Calculated properties

Calculations on Y-doped antipolar orthorhombic Pbca Hf$_{0.5}$Zr$_{0.5}$O$_2$ with 6.25% Y on the cation sites and 1.56% charge-compensating O vacancies on the O sites (epitaxial constraint: polar phase (001), biaxial strain -1%, orientation of lowest energy for this phase, 1 SQS, Hf$_{15}$Zr$_{15}$Y$_2$O$_{63}$) with r2SCAN+rVV10 yield an average effective coordination number of Y of 6.4, a mean interatomic distance from Y to its bonded neighbors of 2.250 Å, an average effective coordination number of Hf of 6.8, a mean interatomic distance from Hf to its bonded neighbors of 2.127 Å, an average effective coordination number of Zr of 6.7 and a mean interatomic distance from Zr to its bonded neighbors of 2.140 Å.

Calculations on vacancy-compensated ZrO$_2$:Y (space group P42/nmc, 12.5 at.% Y on a cation basis, 3.12% of O sites empty, dopants successively filling neighboring cation planes ⊥ b of the polar phase) (no external stress, supercell composition Zr$_{28}$Y$_4$O$_{62}$) with r2SCAN+rVV10 yield an average effective coordination number of Y of 7.4, a mean interatomic distance from Y to its bonded neighbors of 2.299 Å, an average effective coordination number of Zr of 6.8, a mean interatomic distance from Zr to its bonded neighbors of 2.155 Å, an average effective coordination number of O of 3.5 and a mean interatomic distance from O to its bonded neighbors of 2.171 Å.